compound	space group	case	functional	remark	result	experimental value
Al₂O₃	R3m, #160	(11-20) surface plane, 9.1 Å thick film	r²SCAN	-	average nearest-neighbor distance ⟨d_NN⟩ 1.794 Å; film thickness t from the outermost nuclear positions 8.616 Å; shortest interatomic contact 1.697 Å	-
RhLaSi₃	I4mm, #107	(100) surface plane, 6.4 Å thick film	PBEsol	-	average nearest-neighbor distance ⟨d_NN⟩ 2.511 Å; film thickness t from the outermost nuclear positions 4.354 Å; shortest interatomic contact 2.298 Å	-
C14 Laves phase Au₂K	-	(10-10) surface plane, 5.0 Å thick film	PBE	-	E_surf 0.3 J m⁻²	-
In₄P₃Sb	P-43m, #215	-	r²SCAN	-	hole conductivity effective mass (directional harmonic mean) 0.091 mₑ; polycrystalline shear modulus in the Voigt-Reuss-Hill approximation 30.47 GPa; polycrystalline Young's modulus (Hill) 78.30 GPa; C11 87.84 GPa; C12 47.08 GPa; C44 39.90 GPa	-
BiSbTe₃	-	Bi_Sb⁰ center in a sheet, 20-site supercell, all Δμ = 0 relative to the elemental phases	PET-OMAD-S (machine-learned potential)	-	ΔE_f -0.3 eV	-
Th₂AsPTe₂	P-4m2, #115	-	SevenNet-l3i5 (machine-learned potential)	-	Debye temperature from elastic constants 185.4 K	-
Cr₂LiNaF₈	Immm, #71	Pb_Cr center, substituted fraction x = 1/6	PBEsol	-	energy of substitution 2.2 eV	-
NiCo₂Si₆	P-3m1, #164	-	SCAN	-	D(E) averaged from about 0.4 eV below to about 0.4 eV above E_F 0.222 states/eV per atom	-
ZnMgGeSiO₆	R3, #146	-	MACE-MPA-0 (machine-learned potential)	-	compression modulus 172 GPa	-
Ni₂HfSb	P6₃/mmc, #194	(10-10) surface plane, 11.0 Å thick film	PBE	-	average nearest-neighbor distance ⟨d_NN⟩ 2.511 Å; film thickness t from the outermost nuclear positions 9.391 Å; shortest interatomic contact 2.364 Å	-
NbTaO₅	Pm, #6	V_Nb⁰ center, 28-site supercell, all Δμ = 0 relative to the elemental phases	MACE-MPA-0 (machine-learned potential)	doubtful	ΔE_f 14.5 eV	-
MgZn3S2Se2	P3m1	-	HSE06@PBE	-	theoretical direct band gap 2.623 eV	-
cubic AlP	-	(110) surface plane, 5.8 Å thick film	HSE06@PBE	-	theoretical direct band gap 1.302 eV	bulk AlP (zincblende, F-43m): smallest direct gap 3.63 eV (at zone centre, extrapolated to 0 K)
ScSbSeTe₂	R3m, #160	Cl_Te center (next to 3 Sc), with 12.5% chlorine	PBE+D3(BJ)	-	unit-cell parameter a 4.010 Å; unit-cell parameter c 29.47 Å; ⟨d⟩ from the doped site to its 3 NNs 2.660 Å; change in cell volume per atom -1.400 %	-
AlIn₄P₃Sb₂	R3m, #160	-	SevenNet-0 (machine-learned potential)	-	formation energy per atom -0.2 eV per atom	-
Ir₂P	-	(111) surface slab, about 10 Å thick, with cobalt in place of the outermost iridium	PBE	-	D(E) averaged from about 0.2 eV below to about 0.2 eV above E_F 0.910 states/eV per atom; spin polarization ratio near the Fermi energy -64.42 %; maximum spin magnetic moment on a single atom 1.149 Bohr magnetons	-